Calculated properties

A (110) slab of ordered Zr₀.₅Ti₀.₅Si₂ (space group F222) (8.6 Å thin film) was studied in RPBE, where its work function Φ equals 3.83 eV. A (010) slab of ReSb₄ (space group P-1) (12.9 Å thin film) was studied in PET-OMAD-S (machine-learned potential), where its surface energy equals 0.61 J/m^2. A (110) slab of calcium hexaboride (CaB₆) (space group Pm-3m) (14.6 Å thin film) was studied in HSE06, where its work function Φ equals 5.02 eV. As measured, CaB6 (Pm-3m) has a work function of 2.86 eV (Richardson constant 2.6 A/cm2K2). Within SCAN, a (11-20) slab of Hg₃S₂Te (space group P3m1) (8.8 Å thin film) is found to have an EA of 4.60 eV. Within GFN1-xTB (tight binding), a sheet of ordered Mo₀.₅W₀.₅S₂ (remark: doubtful: the cell and its end members may not have kept one structure) is found to have a mixing energy relative to isostructural MoS₂ and WS₂ sheets of -4.229 meV per atom. bcc iron was studied in MACE-MPA-0 (machine-learned potential), where its shear modulus (VRH average) equals 98.90 GPa, its Hill-averaged Young's modulus equals 255.5 GPa, its C11 equals 292.3 GPa, its C12 equals 160.6 GPa, its C44 equals 129.9 GPa and its Poisson's ratio (Voigt–Reuss–Hill average) equals 0.292. Experiment gives it a shear modulus of 81 GPa (298 K), a Young's modulus of 210 GPa (welded), a C11 of 230 GPa (α, single crystal, 298 K), a C12 of 141 GPa (α, single crystal), a C44 of 116 GPa (bcc, 250 K) and a Poisson's ratio of 0.28 (α, 293 K). A N_As center in zinc-blende indium(III) arsenide (sublattice concentration 1/16) was studied in PBE, where its cell length a equals 6.112 Å, its doped-site bond distance d_avg, averaged over the 4 nearest neighbours equals 2.271 Å and its change in average atomic volume equals -3.688 %. A neutral Mo interstitial in Mo (space group Im-3m) (32-atom cell) was studied in PBEsol, where its maximum atomic displacement in the host lattice equals 1.077 Å.